r²SCAN gives Al4Co5Cr(110) surface (P4/mmm, tetragonal) (8.0 Å thick) (remark: doubtful) a work function φ of 4.7 eV.
PBEsol gives a (001) surface slab of Ba3Sr (roughly 14 Å in thickness, a {110} face of the cubic parent, outermost barium substituted with calcium) a work function φ of 2.6 eV.
rev-vdW-DF2 predicts that Al2InTi3(101) surface (P4/mmm, tetragonal) (8.4 Å thick) has a work function φ of 3.9 eV.
r²SCAN gives S-site Cl (Cl_S) (site 3 of 3) in a sheet of Pt2S3Se (1 out of 18) (remark: doubtful) a work function φ of 5.0 eV.
PBEsol gives CNTa4(010) surface (C2/m, monoclinic) (9.3 Å thick) a work function φ of 3.7 eV.
PBEsol gives a (0001) surface slab of Fe2Ru2V3 (film thickness ~12 Å, plane indexed on the ordered lattice, Co replacing the outermost Fe atoms) a work function φ of 4.5 eV.
PBEsol gives the (110) surface of ZnGa4Al5 (P2/m) (8.1 Å film) a work function φ of 4.3 eV.
HISS gives CuHfSi4Zr(001) surface (Cmcm, orthorhombic) (5.5 Å thick) a work function φ of 4.4 eV.
rVV10 gives Ga8Sn(101) surface (I4/mmm, tetragonal) (8.0 Å thick) a work function φ of 4.3 eV.
HSE06 gives the (100) surface of Ca8RhAg2 (C2/m) (8.7 Å film) a work function φ of 2.8 eV.
HSE12 gives the (001) surface of MgGaAs (C2) (15.0 Å film) a work function φ of 3.3 eV.
r²SCAN gives the (010) surface of WAlO4 (P21/c) (4.5 Å film) a work function φ of 4.7 eV.